LAK on r²SCAN geometries predicts that a Ga atom (neighbours O at 1.80, 1.83, 1.85 and 1.86 Å; nearest metal Ga at 2.99 Å; 3.25 Å from the defect) at an O vacancy (charge +1; the missing O was bonded to 3 Ga; nearest metals Ga at 1.9 Å, Ga at 2.2 Å, Ga at 2.3 Å, Ga at 3.3 Å and Ga at 3.4 Å) in Ga2O3 with an amorphous structure (remark: not checked against measurements; a learned potential made the glass; the isotropic part lacks core polarization; this form is never the stable one in HSE06) has an isotropic hyperfine parameter for ⁶⁹Ga of -21.9 MHz, a smallest-magnitude principal component of the ⁶⁹Ga HFC tensor of -20.4 MHz, a ⁶⁹Ga hyperfine tensor eigenvalue of second-largest magnitude of -22.2 MHz and a principal ⁶⁹Ga HFCC (largest in magnitude) of -23.0 MHz. HSE06 on r²SCAN geometries predicts that a Ga atom (neighbours O at 1.83, 1.87, 1.89 and 1.90 Å; nearest metal Zn at 2.94 Å; 4.63 Å from the defect) at an O vacancy (charge +1; the missing O was bonded to 1 In, 1 Ga and 2 Zn; nearest metals Ga at 1.8 Å, In at 2.1 Å, Zn at 2.3 Å, Zn at 2.5 Å and In at 3.6 Å) in amorphous InGaZnO4 generated with a cooling rate of 270 K/ps (remark: not checked against measurements; a learned potential made the glass; this method's Ga and In couplings were 30 to 70% too small in two measured radicals; the isotropic part lacks core polarization; this form is never the stable one in HSE06) has an isotropic hyperfine parameter for ⁶⁹Ga of 59.5 MHz, a smallest-magnitude principal component of the ⁶⁹Ga HFC tensor of 56.1 MHz, a ⁶⁹Ga hyperfine tensor eigenvalue of second-largest magnitude of 56.3 MHz and a principal ⁶⁹Ga HFCC (largest in magnitude) of 66.2 MHz. LAK on r²SCAN geometries predicts that a Ga atom (neighbours O at 1.86, 1.86, 1.87 and 1.95 Å; nearest metal Ga at 3.05 Å; 4.72 Å from the defect) at an O vacancy (charge +1; the missing O was bonded to 2 Ga and 1 Zn; nearest metals Ga at 1.8 Å, Ga at 2.1 Å, Zn at 2.4 Å, Ga at 2.8 Å and Ga at 3.2 Å) in a-Ga-Zn-O (cation ratio Ga:Zn = 5:1) (remark: not checked against measurements; a learned potential made the glass; the isotropic part lacks core polarization; this form is never the stable one in HSE06) has an isotropic hyperfine parameter for ⁶⁹Ga of 192 MHz, a smallest-magnitude principal component of the ⁶⁹Ga HFC tensor of 187 MHz, a ⁶⁹Ga hyperfine tensor eigenvalue of second-largest magnitude of 188 MHz and a principal ⁶⁹Ga HFCC (largest in magnitude) of 200 MHz. DFT (r2SCAN) gives a Ga atom (neighbours O at 1.80, 1.83 and 1.87 Å; nearest metal Zn at 2.65 Å; 1.49 Å from the defect) with the most spin in its sphere at an O vacancy (charge +1; the missing O was bonded to 1 Ga and 2 Zn; nearest metals Ga at 1.5 Å, Zn at 2.1 Å, Zn at 2.2 Å, Ga at 2.9 Å and Ga at 3.2 Å) in amorphous Ga-Zn oxide (Ga:Zn = 1:1) (remark: not checked against measurements; a learned potential made the glass; this method's Ga and In couplings were 30 to 70% too small in two measured radicals; the isotropic part lacks core polarization; this form is never the stable one in HSE06) an isotropic hyperfine parameter for ⁶⁹Ga of 1083 MHz, a smallest-magnitude principal component of the ⁶⁹Ga HFC tensor of 1022 MHz, a ⁶⁹Ga hyperfine tensor eigenvalue of second-largest magnitude of 1030 MHz and a principal ⁶⁹Ga HFCC (largest in magnitude) of 1197 MHz.